DFT results

- MgCd4ZnSe3S3 (Pm): revTPSS (remark: doubtful: it includes the strain energy of another functional's geometry) ΔE_mix vs. Pm MgCd4ZnSe6 and Pm MgCd4ZnS6 6.451 meV/atom